Computed values

GaScY2N (P4/mmm) was studied in r²SCAN+D3(BJ), where its density of states within about 0.4 eV of the Fermi energy equals 0.432 states/eV per atom.
Within r²SCAN+D3(BJ)-ATM, a substitutional As impurity at the N site (As_{N}) in Zr4BN2 (P21/m) (1-in-8 replacement) is found to have a density of states within about 0.4 eV of the Fermi energy of 0.407 states/eV per atom.
Within rev-vdW-DF2, Ti2Hf2Te3S3Se2 (P1) is found to have a density of states within about 0.4 eV of the Fermi energy of 0.343 states/eV per atom and a ΔE_mix vs. Cm HfTiS3Se and Cm HfTiTe3Se of 8.888 meV/atom.
Within BLYP, a substitutional As impurity at the Nb site (As_{Nb}) in Nb2C (P-3m1) (1-in-18 replacement) is found to have a density of states within about 0.4 eV of the Fermi energy of 0.453 states/eV per atom.
Ni2Ba2Si3Ge (Pm) was studied in DFT (r2SCAN), where its density of states within about 0.4 eV of the Fermi energy equals 0.545 states/eV per atom.
Within mBEEF, a substitutional Hf impurity at the Nb site (Hf_{Nb}) in Mo6NbTa (P4/mmm) (1-in-4 replacement) is found to have a density of states within about 0.4 eV of the Fermi energy of 0.544 states/eV per atom.
Cd substituting for Mg in Mg3La4 (Cmmm) (1 in 12) was studied in mBEEF, where its density of states within about 0.4 eV of the Fermi energy equals 1.336 states/eV per atom.
Mo substituting for Ti in ZrTi2V3C6 (C2/m) (1 in 4) was studied in BEEF-vdW, where its density of states within about 0.4 eV of the Fermi energy equals 0.443 states/eV per atom.
La2Pd3CuAl4 (P-4m2) was studied in OFR2, where its density of states within about 0.4 eV of the Fermi energy equals 0.712 states/eV per atom.
ZrHfAsP (P-6m2) was studied in DFT-PBEsol, where its density of states within about 0.4 eV of the Fermi energy equals 0.269 states/eV per atom.
Within SG4, InYb (Pm-3m) is found to have a density of states within about 0.4 eV of the Fermi energy of 0.478 states/eV per atom.
Within r²SCAN+rVV10+SOC, MoNb2CN2 (P3m1) is found to have a density of states within about 0.4 eV of the Fermi energy of 0.201 states/eV per atom.
Li substituting for Au (next to 9 Au and 3 Cu) in Au5Cu (P-62m) (1 in 30) was studied in DFT (LDA) (remark: doubtful: the average over energy may be far from the value at the Fermi level itself, and can even change the other way), where its density of states within about 0.4 eV of the Fermi energy equals 0.278 states/eV per atom.
A substitutional Ge impurity at the Si site (Ge_{Si}) (8-fold site) in Rh3ScSi7 (R-3c) (1-in-28 replacement) was studied in DFT-PBEsol, where its density of states within about 0.4 eV of the Fermi energy equals 0.223 states/eV per atom.
A substitutional Pt impurity at the Pd site (Pt_{Pd}) (site 1 of 3) in Sn2CuNiPd4 (Pmmm) (25% Pt doping) was studied in DFT (r2SCAN), where its density of states within about 0.4 eV of the Fermi energy equals 0.376 states/eV per atom.
Within DFT-PBEsol, neutral Al on the Ag site (Al_{Ag}) (site 4 of 4) in AlAg2 (Cm) (36-atom supercell) is found to have a density of states within about 0.4 eV of the Fermi energy of 0.272 states/eV per atom.
Within optB88-vdW, a neutral missing Ba atom (v_{Ba}) (9-fold site) in Bi5Ba8Se (I-4) (28-atom supercell) is found to have a density of states within about 0.4 eV of the Fermi energy of 0.711 states/eV per atom.
A substitutional P impurity at the B site (P_{B}) in Mn2B (I4/mcm) (1-in-8 replacement) was studied in DFT-PBEsol, where its density of states within about 0.4 eV of the Fermi energy equals 1.005 states/eV per atom.
Within DFT-PBEsol, CuYSi (P-6m2) (remark: doubtful: it relaxed to a cell whose proportions differ from the given one's by over 8%) is found to have a density of states within about 0.4 eV of the Fermi energy of 0.603 states/eV per atom.
Within DFT-PBEsol, a substitutional vanadium impurity at the Pd site in FeSi-type AlPd (3.12% V doping) (remark: doubtful) is found to have a density of states within about 0.4 eV of the Fermi energy of 0.264 states/eV per atom.
Al3Fe2Si (Fd-3m) was studied in DFT-PBEsol, where its density of states within about 0.4 eV of the Fermi energy equals 0.597 states/eV per atom.
Within DFT-PBEsol, Bi substituting for Si in FeSi2 (P4/mmm) (1 in 16) is found to have a density of states within about 0.4 eV of the Fermi energy of 0.468 states/eV per atom, a near-E_F spin polarization of 21.12 %, a net magnetic moment of the simulation cell (spin only) of 1.807 Bohr magnetons and a largest single-site spin moment (m_max) of 0.291 Bohr magnetons.
Within DFT (r2SCAN), Co4NiMn5 (P4/mmm) is found to have a density of states within about 0.4 eV of the Fermi energy of 0.652 states/eV per atom, a near-E_F spin polarization of 68.41 % and a largest single-site spin moment (m_max) of 3.474 Bohr magnetons.
Al5Cu4Ru (Cm) was studied in MGGAC, where its density of states within about 0.4 eV of the Fermi energy equals 0.307 states/eV per atom.
In5S7 (C2/m) was studied in DFT-PBEsol, where its density of states within about 0.4 eV of the Fermi energy equals 0.152 states/eV per atom.
Within DFT-PBEsol, In substituting for Ti (site 1 of 2) in NbTi2Si3C6 (P3m1) (1 in 6) is found to have a density of states within about 0.4 eV of the Fermi energy of 0.199 states/eV per atom.
A substitutional Ge impurity at the In site (Ge_{In}) in Al4InAu3Ca2 (P-4m2) (1-in-4 replacement) was studied in HSE03, where its density of states within about 0.4 eV of the Fermi energy equals 0.345 states/eV per atom.
Within DFT-PBEsol, a substitutional Cd impurity at the Cu site (Cd_{Cu}) (site 1 of 2) in Al2Cu2NiIrTi2 (P-4m2) (1-in-8 replacement) is found to have a density of states within about 0.4 eV of the Fermi energy of 0.550 states/eV per atom.
Neutral Hf on the Mo site (Hf_{Mo}) in MoHfGe (P31m) (27-atom supercell) was studied in BEEF-vdW, where its density of states within about 0.4 eV of the Fermi energy equals 0.782 states/eV per atom.
Within DFT (r2SCAN), Zn substituting for Al in Y2Cu4AlGe3 (P-4m2) (1 in 4) is found to have a density of states within about 0.4 eV of the Fermi energy of 0.315 states/eV per atom.
Neutral Ge on the Co site (Ge_{Co}) (next to 7 Co and 6 Ge) in Co5Ge3 (Cmmm) (32-atom supercell) was studied in DFT (r2SCAN), where its density of states within about 0.4 eV of the Fermi energy equals 0.568 states/eV per atom, its near-E_F spin polarization equals 4.06 % and its largest single-site spin moment (m_max) equals 1.136 Bohr magnetons.
A substitutional Zn impurity at the Al site (Zn_{Al}) (14-fold site) in Al2CuIr (Cmme) (1-in-24 replacement) was studied in DFT-PBEsol, where its density of states within about 0.4 eV of the Fermi energy equals 0.063 states/eV per atom.